DFT results

When orthorhombic La3Ni3Si7 (space group Amm2) is calculated with r2SCAN, the Ni–Si nearest-neighbor distance is 2.28 Å and the La–Si nearest-neighbor distance is 3.11 Å.
We ran r2SCAN on orthorhombic Ti3Al (space group Pmmn) and found that its real permittivity ε′ at 633 nm is 2.1 and its imaginary part of the dielectric function at 633 nm is 24.
We ran r2SCAN on orthorhombic Sc3Ti (space group Imm2) and found that its normalized volume derivative of the magnetic moment, (V/M)(dM/dV) is 1.05 and its K is 62.3 GPa.
When monoclinic BiMnO3 (space group C2/c) is calculated with r2SCAN+U, the 6s orbital population per Bi atom (occupied states) is 1.8, the occupied Bi 6s band center relative to the valence band maximum is -9.45 eV, the 6p orbital population per Bi atom (occupied states) is 1.3, the occupied Bi 6p band center relative to the valence band maximum is -4.67 eV, the 3d orbital population per Mn atom (occupied states) is 4.9 and the occupied Mn 3d band center relative to the valence band maximum is -4.22 eV.